Computed values

r²SCAN+rVV10 predicts that the random-alloy phase of CdxFe1−xSe (x = 0.938) (P6_3mc) has a mean first-shell distance R for Cd–Se pairs of 2.64 Å and a mean first-shell distance R for Fe–Se pairs of 2.47 Å.